Computed values

## (0001) hexagonal Ru3Ga surface (P6_3/mmc), 4.4 Å thick film
DFT (LDA) results
density of states within about 0.2 eV of the Fermi energy: 1.240 states/eV per atom
largest local magnetic moment (spin contribution): 0.000 μB

## (0 0 1) α-Fe surface, 9.9 Å thick film
DFT-PBE results
remark: doubtful
density of states within about 0.2 eV of the Fermi energy: 1.127 states/eV per atom
spin polarization near the Fermi level: -14.85 %

## FeNbSe4 (Cm), sheet, 1 layer
PBE+D3(BJ) results
density of states within about 0.2 eV of the Fermi energy: 0.270 states/eV per atom

## LiAg, (001)-oriented film, with a thickness of about 9 Å
DFT-PBE results
remark: doubtful
density of states within about 0.2 eV of the Fermi energy: 0.267 states/eV per atom